DFT results

| Crystal | Case | Theory | Remark | ε(+1/0) − E_VBM, a-Al2O3 [eV] | ε(0/-1) − E_VBM, a-Al2O3 [eV] |
|---|---|---|---|---|---|
| interstitial H near the interface of amorphous Al2O3 on amorphous SiO2 | 1.5 Å into the amorphous SiO2 from interface 2, bonded to 1 O at charge +1, bonded to 1 Al at charge -1 | HISS | one site in one model; a metastable level in HSE06; the H stays a proton, with its electrons on the stack's own atoms; the same calculation in HSE06 missed its lab check | 6.13 | 3.36 |